[DFT-r2SCAN] rhombohedral Cs1 Mg1 N3 O6 (R3): volume = 14 Å³/atom
[DFT-r2SCAN] TaNO (I41md), +1.5% biaxial strain in the (001) plane: strain normal to the (001) plane = -2.017 %
[SevenNet-0+D3(BJ) (machine-learned potential)] rhombohedral Ag1 Ca1 I1 Se1 (R-3m): formation energy = -1.3 eV/atom
[DFT-HSE06] cubic Bi1 Ir1 Ti6 (Pm-3), under biaxial strain of +1.5% in the (001) plane: density of states within about 0.2 eV of the Fermi level = 0.442 states/eV per atom, energy relative to the unstrained cell = 6.535 meV/atom, mean in-plane stress, positive in tension = 4.076 GPa